Computed values

At the r2SCAN with semicore states level, an O atom (bonded to 3 In and 1 Ga at 2.05 to 2.31 Å) in a-In–Ga–Zn–O with cation ratio In:Ga:Zn = 2:1:1 (defect-free quenched configuration #1) (remark: such values missed their lab check; a learned potential made the glass) shows a quadrupole coupling C_Q of ¹⁷O of -2.63 MHz. According to DFT-r2SCAN, H trapped at a vacancy of Ti in TiSi2 (space group Fddd) (H next to 2 Si and 1 Ti) (remark: rough, from a coarse k-mesh) has a relaxation volume of -1.4 Å³. According to DFT-r2SCAN, C on Ba's site in tetragonal BaTiO3 (space group P4mm) (remark: the perfect host is probably unstable at 0 K) has a Bader charge of the C atom (defect charge +2) of 2.30 e and a Bader charge of the C atom (defect charge 0) of 1.14 e. At the DD-r2SCAN level, substitutional S on the O site (S_{O}) in GaInO4Zn (space group P2/m) (cation-ordered structure, O site coordinated by 2 Ga + 2 Zn, average distance 2.03 Å, total magnetic moment 0 μB for q = +2 and 1 μB for q = +1, metastable configuration for q = +2) (remark: one charge is never the lowest (negative U); a lower electronic state was found; one vibration describes it poorly; from an extrapolated curve; such barriers missed their lab check, and real ones can be far lower) shows a classical capture barrier from the configuration-coordinate curves (electron capture at charge +2) of 0.08 eV, a Marcus capture barrier (electron capture at charge +2) of 0.00 eV and a Marcus capture barrier (hole capture at charge +1) of 0.15 eV.